Formula  Symmetry  Functional  Mean atomic volume [Å^3/atom]
trigonal C1 Hf2  No. 164  r²SCAN  16.4